According to GGA-PBEsol, a neutral Ir vacancy (next to 2 Fe, 6 Ir and 4 Rh) in FeIr2Rh [Pmm2] (32-atom cell) (remark: not the ground state) has a density of states within about 0.4 eV of the Fermi level of 1.144 states/eV per atom, a spin polarisation near the Fermi level of -4.94 %, a net spin moment of the cell of 19.9 μB and a largest spin moment on one atom of 2.655 μB. At the vdW-DF3-opt2 level, Ir2Nb2Mg [P4/mbm, #127] shows a density of states within about 0.4 eV of the Fermi level of 0.649 states/eV per atom. At the r²SCAN-L level, a neutral Sr vacancy (16-fold site) in SrPt3 [R-3m] (36-atom cell) shows a density of states within about 0.4 eV of the Fermi level of 0.586 states/eV per atom. At the HISS level, Fe [Fm-3m, #225] (remark: doubtful) shows a density of states within about 0.4 eV of the Fermi level of 0.441 states/eV per atom.